Computed values

Calculations on tetrakis(dimethylamido)hafnium adsorbed on a full inhibitor layer of (3-aminopropyl)triethoxysilane (bound by APTES + H* → SiC7H18NO2* + C2H6O; 1.4 per nm²) on amorphous SiO₂ with 4.1 OH per 100 Å² of surface (10 Pa gas pressure, 1.45 nm² cell) with transition-state theory on optB88-vdW//r²SCAN+rVV10 (remark: not checked against measurements; one patch of a glass that a learned potential made; the slab has a lower form; with estimated vibrations) yield a common logarithm of the fraction of sites occupied by the intact molecule at equilibrium at 250 °C, disregarding reactions of -6.8.
With HSE06 on r²SCAN+rVV10 geometries, we obtain for monoclinic (P21/c) HfO2 with Si on 18.8% of the cation sites (stress-free, one quasi-random Hf26Si6O64 cell) (remark: not checked against measurements; the monoclinic phase is strongly distorted) a calculated energy band gap (counting any defect levels) of 5.42 eV.